| Formula | Symmetry | Case | Theory | Formation energy [eV] |
|---|---|---|---|---|
| LaRhGa3 | I4mm | neutral Rh-on-Ga antisite (5-fold site), 25-atom cell, from the pure elements | r2SCAN | -0.06 |